Calculated properties

| compound | symmetry | system | method | remark | ⁶⁹Ga isotropic hyperfine coupling [MHz] | Ga-69 dipolar hyperfine constant A_dip (A∥ = A_iso + 2A_dip) [MHz] |
|---|---|---|---|---|---|---|
| wurtzite gallium mononitride | P63mc, no. 186 | B_Ga-Mn_Ga complex, charge -1, spin 5/2, about C1 symmetry, nucleus: Ga with 4 N at 1.91 to 1.96 Å, 3.17 Å from the atom with the most spin, mean of 2 alike | PBEsol on HSE06 geometries | the isotropic part lacks core polarization | 11.5 | 0.67 |